Calculated properties

Compound & Case & Method & Remark & Oxygen 1s core-level binding energy minus its mean value in the film without defects [eV] \\
\hline
In-Ga-Zn oxide (amorphous, 4:2:3 metal atomic ratio) & O atom (neighbours In at 2.19 Å (which has 5 O), In at 2.20 Å (5 O), In at 2.27 Å (5 O), In at 2.35 Å (5 O); 2.73 Å from the defect) at an O vacancy holding one H (charge +1; as H on metal; the missing O was bonded to 1 In, 1 Ga and 1 Zn; nearest metals Ga at 2.0 Å, Zn at 2.0 Å, In at 2.2 Å, In at 3.2 Å and In at 3.3 Å) & LAK ΔSCF on r2SCAN geometries & not checked against measurements; a learned potential made the glass; includes a lasting rearrangement of the glass; without the cell's charged background, about 0.2 eV higher per unit of positive charge & 0.30 \\
amorphous InGaZnO4 of low density (5.53 g/cm³) & O atom (neighbours Zn at 1.92 Å (which has 5 O), In at 2.02 Å (5 O), In at 2.06 Å (4 O); 2.77 Å from the defect) at an O vacancy holding two H (charge 0; as two H on metals; the missing O was bonded to 1 In, 1 Ga and 1 Zn; nearest metals Zn at 2.6 Å, In at 2.6 Å, Ga at 2.7 Å, Zn at 2.9 Å and Zn at 3.2 Å) & HSE06 ΔSCF on r2SCAN geometries & not checked against measurements; a learned potential made the glass & -0.94 \\